Computed values

Task: estimate the r²SCAN result for a neutral O vacancy (next to 3 Ga and 1 Zn) in ZnGa5O8 [I-4m2] (28-atom cell, from the pure elements).
Answer: ΔE_f 5.29 eV

Task: estimate the PBEsol result for a neutral vacant La site in LaPtInGa2 [P4/nmm] (30-atom cell, chemical potentials of the pure elements).
Answer: ΔE_f 4.22 eV

Task: estimate the rVV10 result for a neutral Zr vacancy (next to 6 S) in Zr2Pt3S5Se5 [P3m1] (45-atom cell, from the pure elements).
Answer: ΔE_f 8.03 eV

Q: What does PET-OMat-S (machine-learned potential) give for a neutral As-on-P antisite defect (site 3 of 4) in In5AlP4As2 [Pm] (24-atom cell, chemical potentials of the pure elements)?
A: The ΔE_f is 0.07 eV.

Task: estimate the BEEF-vdW result for a neutral vacant Ni site (8-fold site) in VNi2Te3 [P21/m] (24-atom cell, chemical potentials of the pure elements) (remark: doubtful: it includes the strain energy of another functional's geometry).
Answer: ΔE_f 0.78 eV

Q: What does r²SCAN give for a neutral V-on-Pd antisite in V2Pd [Fd-3m] (24-atom cell, V-rich)?
A: The ΔE_f is 0.36 eV.

Task: estimate the PET-OMAD-S (machine-learned potential) result for a neutral Zn vacancy in Y4ZnGa3 [Pmm2] (32-atom cell, from the pure elements).
Answer: ΔE_f 1.34 eV

Q: What does GAM give for a neutral Co-on-Zr antisite defect in Zr4Co7Ge6 [Im-3m] (34-atom cell, chemical potentials of the pure elements) (remark: doubtful: it includes the strain energy of another functional's geometry)?
A: The ΔE_f is 2.67 eV.

Task: estimate the PBEsol result for a neutral Te-on-Hg antisite defect in ordered Hg0.5Mg0.5Te [R3m] (28-atom cell, chemical potentials of the pure elements) (remark: doubtful).
Answer: ΔE_f 1.44 eV

Q: What does MACE-MPA-0 (machine-learned potential) give for a neutral vacant Pd site (site 1 of 5) in ZrPd14Au [P4/mmm] (32-atom cell, chemical potentials of the pure elements)?
A: The ΔE_f is 1.51 eV.

Q: What does PET-OMAD-S (machine-learned potential) give for a neutral S vacancy (3-fold site) in V4PdS8 [I-4m2] (26-atom cell, from the pure elements) (remark: doubtful: the cell, or its vacuum, may be too small for this result)?
A: The ΔE_f is 1.69 eV.

Task: estimate the LDA result for a neutral S vacancy (site 3 of 6) in Mg3Cd5S6Se2 [Cm] (32-atom cell, from the pure elements) (remark: doubtful: it includes the strain energy of another functional's geometry).
Answer: ΔE_f 3.25 eV

Q: What does vdW-DF-C09 give for a neutral Y interstitial in YRuIn5 [P4/mmm] (28-atom cell, chemical potentials of the pure elements) (remark: doubtful: it includes the strain energy of another functional's geometry)?
A: The ΔE_f is -0.63 eV.

Q: What does PBEsol give for the neutral C interstitial in Sr2Ti2O5 [P4/mmm] (36-atom cell, chemical potentials of the pure elements)?
A: The ΔE_f is 1.57 eV.

Q: What does PET-OMat-S (machine-learned potential) give for a neutral Se-on-Te antisite defect (site 3 of 6) in ordered MoS0.25Se0.25Te1.5 [Cm] (24-atom cell, chemical potentials of the pure elements) (remark: doubtful: it includes the strain energy of another functional's geometry)?
A: The ΔE_f is -0.64 eV.

Q: What does AM05 give for a neutral Bi vacancy in BaCuBiTe3 [P-1] (36-atom cell, from the pure elements) (remark: doubtful: it includes the strain energy of another functional's geometry)?
A: The ΔE_f is 2.26 eV.

Q: What does r²SCAN give for a neutral Fr-on-Rb antisite defect in FrRb2Br3 [P-3m1] (24-atom cell, chemical potentials of the pure elements)?
A: The ΔE_f is 0.17 eV.

Task: estimate the PET-OMat-S (machine-learned potential) result for a neutral Co-on-Mn antisite defect in MnCo7 [Fm-3m] (32-site supercell, μ_Co at the Co-rich limit).
Answer: ΔE_f 0.14 eV

Task: estimate the HSE06 result for a neutral vacant P site (site 3 of 8) in ordered In0.375Ga0.125Al0.5P [Pm] (32-atom cell, chemical potentials of the pure elements) (remark: doubtful: it includes the strain energy of another functional's geometry).
Answer: ΔE_f 3.37 eV

Q: What does revTPSS give for a neutral Sn interstitial in ScZrSnC [P-6m2] (32-atom cell, chemical potentials of the pure elements) (remark: doubtful: it includes the strain energy of another functional's geometry)?
A: The ΔE_f is 3.77 eV.

Q: What does BEEF-vdW give for a neutral vacant Pt site (4-fold site) in Sr2RhPt3Si4 [P-4m2] (30-atom cell, chemical potentials of the pure elements) (remark: doubtful: it includes the strain energy of another functional's geometry)?
A: The ΔE_f is 2.62 eV.

Q: What does r²SCAN give for a neutral vacant Zr site in ordered Hf0.2Zr0.4Ti0.4N [Immm] (50-atom cell, chemical potentials of the pure elements)?
A: The ΔE_f is 2.63 eV.

Q: What does PBEsol give for a neutral vacant Ag site (next to 3 Ag, 1 S and 2 Te) in ordered AgTe0.5S0.5 [Pc] (32-atom cell, chemical potentials of the pure elements)?
A: The ΔE_f is 0.28 eV.

Task: estimate the SevenNet-0 (machine-learned potential) result for a neutral Ga-on-Ni antisite in Fe2NiGa [F-43m] (32-atom cell, from the pure elements).
Answer: ΔE_f 0.58 eV